Computed values

Within r2SCAN+rVV10, harmonic, AgScS2 [P3m1] (element: Ag) is found to have a root-mean-square displacement of Ag along one axis at 298 K by r2SCAN with dispersion forces of 0.242 Å.
Ag$_2$ZnI$_4$ [Fd$\bar{3}$m] (element: Ag) was studied in r2SCAN+rVV10, harmonic, where its root-mean-square displacement of Ag along one axis at 298 K by r2SCAN with dispersion forces equals 0.231 Å.